the study of doping limits (r2SCAN, against HSE06's band edges) gives KCuSe (space group No. 194) a p-type pinning energy relative to the VBM of -1.29 eV and an n-type doping limit below the conduction band minimum of 0.87 eV.